First-principles data

When gold at the magnesium position in rutile magnesium fluoride in P4$_{2}$/mnm is calculated with DD-RSH-CAM (remark: a further charge may be stable; this method missed its lab check), the minimum stable charge q$_{min}$ is -3 e.

We ran ωB97M-V/SMD//B3LYP-D4 on the intermediate in the aqueous oxidation of the Si-H bond of Si(SiH3)F2-H (a cluster model of silicon) by H2SO5 (3 further explicit waters, etchant at 1 mol/L, its parts already together, multistep oxidation; at this point: adduct) and found that its WBI of the Si–H bond to the leaving group is 0.84, its IAO partial charge of the central Si is 1.31 e, its IAO partial charge of the leaving hydrogen atom is -0.21 e and its Wiberg bond index (WBI) for the new Si-O bond is 0.41.

We ran r2SCAN+rVV10 on SiMe3(NHSiMe3) adsorbed on bare GaAs(110) (coverage 0.74 per nm², intact) and found that its shortest N-Ga bond length between adsorbate and surface is 2.24 angstrom, its largest-magnitude change in Si-N bond length on adsorption (signed) is 0.096 angstrom and its largest-magnitude change in N-H bond length on adsorption (signed) is 0.019 angstrom.

We ran r²SCAN on antimony at the hafnium position in HZO (HfZrO$_{4}$) in Pc (net spin 1 μB at charge 0 and 0 μB at charge -1) (remark: one charge is never the lowest (negative U); the host also self-traps holes; such barriers missed their lab check, and real ones can be far lower) and found that its classical barrier to hole trapping by the defect in charge state -1, from configuration-coordinate curves is 0.45 eV and its Marcus-theory energy barrier to hole capture, initial charge -1 is 0.33 eV.